Computed values

Calculations on an Y-on-Ba substitution (Y_Ba) in barium palladium telluride BaPdTe in P63/mmc, hexagonal (1 in every 8 substituted) with LDA yield a computed gap between the highest occupied and lowest unoccupied levels of 0.000 eV.